[r2SCAN+rVV10] CsYAuTe₃ (cesium yttrium gold telluride) (space group Cmcm, No. 63): total DOS at the Fermi energy calculated with SOC = 0.39 per eV per atom